Computed values

ordered Ga₀.₅Al₀.₅N(1 1 0) surface in P4/mmm, 18.6 Å thick film by PBEsol => calculated direct gap Eg,dir 1.409 eV
MoSeTe in Pm by rev-vdW-DF2 => electronic density of states near the Fermi level (within about 0.4 eV) 0.350 states/eV per atom